Simulation summary

Calculations on monoclinic CaPb4Se2S3 [C2/m] with HISS (remark: doubtful: it includes the strain energy of another functional's geometry) yield an excess enthalpy over a mechanical mixture of I4/m CaPb4S5 and I4/m CaPb4Se5 of 7.335 meV per atom.

Calculations on CaPb4Se3S2 [Cm] with r2SCAN+rVV10+SOC yield an excess enthalpy over a mechanical mixture of I4/m CaPb4S5 and I4/m CaPb4Se5 of 6.595 meV per atom.